Crystal	Space group	Case	Functional	Result
Mg₄Pt₃AuGa₂	C2, #5	+3% isotropic strain within the (001) plane	PET-OMAD-S (machine-learned potential)	lowest zone-centre optic mode frequency (negative when imaginary) 51.43 cm^-1
indium monosulfide	P6₃/mmc, #194	-	r2SCAN+D3(BJ)	lowest zone-centre optic mode frequency (negative when imaginary) 20.27 cm^-1
BaHfAs2O8	C2/m	on the lattice of BaTiAs2O8	GGA-PBEsol	lowest zone-centre optic mode frequency (negative when imaginary) -37.20 cm^-1; average high-frequency dielectric constant 3.394; n_avg (long-wavelength limit, mean over directions) 1.842
Cu₄Sn	I4/m, #87	+0.8% isotropic strain within the (001) plane	PET-MAD-S 1.6 (machine-learned potential)	lowest zone-centre optic mode frequency (negative when imaginary) 96.67 cm^-1